RPBE gives the (100) surface plane of MgHf₃N₄ (Pm3̄m, No. 221) a ΔE_ads of undissociated N₂ at the RPBE level of -0.13 eV. r2SCAN+rVV10 predicts that a neutral missing tellurium atom in K₃SbTe₃ (P2₁3, No. 198) has a change in net magnetic moment per vacancy of 0.00 Bohr magnetons. DFT (PBEsol) predicts that Ag₃AuGa (Pnma, No. 62) (compare: mixture) has a V0 (PBEsol) of 16.55 Å³/atom and a PBEsol formation energy of -0.072 eV/atom. DFT (r2SCAN) gives Mn₇ZnN₂ (P4/mmm, No. 123) an equilibrium crystal shape (ECS) elongation of 1, a degree of flatness of the equilibrium particle shape of 1.02, an average surface energy of the equilibrium crystal shape of 1.485 J m⁻², a formation energy at a particle size of 5 nm of -0.210 eV/atom and an equilibrium morphology sphericity of 0.90. hybrid DFT (HSE06) gives La35ScMo6O72 (P1) a computed band gap in the presence of spin-orbit coupling of 3.67 eV. r2SCANh gives Mg₁₆Sn₇Ge₈SiP₃₂ (I4̄, No. 82) a computed band-gap energy of 2.29 eV. DFT (r2SCAN) gives Fe₇Co₂₄Sn (Pm3̄m, No. 221) a mass density of 8.83 g cm⁻³, an E_hull (compound itself excluded from the hull) of 121 meV/atom, a crystal binding energy relative to isolated atoms of 4.64 eV/atom and a N(EF) of 0.49 per eV per atom. DFT (r2SCAN) gives BiScTe₃ (R3m, No. 160) a net spin moment of 0.00 μB per atom. hybrid DFT (HSE06) predicts that Na₃GdI₃Br₃ (R3, No. 146) has a computed smallest direct gap of 4.44 eV. DFT (r2SCAN) predicts that a nitrogen self-interstitial in Hf₄N₃ (R3m, No. 160) has a binding energy Eb of one inserted N atom of 3.87 eV, a lattice volume expansion due to a single nitrogen interstitial of 0.4 Å3 and a net cell magnetic moment change ΔM for one added N atom of -4.64 Bohr magnetons. DFT (r2SCAN) predicts that Sc₂CrF₉ (P3̄m1, No. 164) has an equilibrium crystal shape (ECS) elongation of 1.05, a degree of flatness of the equilibrium particle shape of 1, a Wulff area fraction of the main facet family of 62 %, an average surface energy of the equilibrium crystal shape of 0.801 J m⁻², a formation energy at a particle size of 5 nm of -3.767 eV/atom and an equilibrium morphology sphericity of 0.91. RPA on RPBE's orbitals, for r2SCAN's lowest face predicts that B2 OsAl has a RPA surface energy of 2.80 J m⁻².